HSE06 run on Sn₃STe₂ (Cm, #8) finished: calculated electronic band gap = 0.36 eV
DD-RSH-CAM run on C9H7P3 (P-1), +1% biaxial strain in the (001) plane finished: calculated electronic band gap = 2.76 eV
HSE06 run on Ta₃TiC₂Pb₂ (P3m1, #156) finished: calculated electronic band gap = 0.00 eV
RS-DDH run on CaSnTeO₆ (P312, #149), ε = +3% along [11̄00], all other strain components zero finished: calculated electronic band gap = 5.35 eV
HSE06 run on CrSe₂, sheet (remark: not the ground state) finished: calculated electronic band gap = 0.00 eV
HSE06 run on HfTiNbSn (P4mm, #99), (001)-plane biaxial strain: -1.6% finished: calculated electronic band gap = 0.00 eV
evGW0@r²SCAN run on CTe₂ (Pbcn, #60) finished: calculated electronic band gap = 1.95 eV
PBEsol run on HfTi₃CN₂ (P1, #1), under uniaxial strain of -1.6% in the [100] direction finished: calculated electronic band gap = 0.00 eV
r²SCAN-L run on Nb₂SiC (P6₃/mmc, #194), at the lattice parameters of Nb₂AlC finished: calculated electronic band gap = 0.00 eV
PBEsol run on MgPb₂Sn₂Se₅ (R3m, #160), at the lattice parameters of MgPb₂Sn₂S₅ finished: calculated electronic band gap = 0.00 eV
HSE06 run on stannite Cu₂CdSnS₄ (I4̄2m, #121), under uniaxial strain of -0.5% in the [100] direction finished: calculated electronic band gap = 1.25 eV; vs observed: unstrained Cu2CdSnS4 (tetragonal, I-42m): band gap = 1.4 eV
PBEsol run on Hf₂NbVN₄ (Cm, #8) finished: calculated electronic band gap = 0.00 eV
HSE06 run on CsHgScF₆ (P312, #149), at the lattice parameters of CsHgGaF₆ finished: calculated electronic band gap = 5.48 eV
revPBE0 run on KNbSe₂ (P6₃/mmc, #194) finished: calculated electronic band gap = 1.86 eV
HSE12s+SOC run on YAuGa (C2/m, #12) finished: calculated electronic band gap = 0.00 eV
PBE0 run on ordered Zn₀.₈₇₅Hg₀.₁₂₅Se₀.₈₇₅Te₀.₁₂₅ (P3m1, #156), under uniaxial strain of +1% in the [0001] direction finished: calculated electronic band gap = 1.68 eV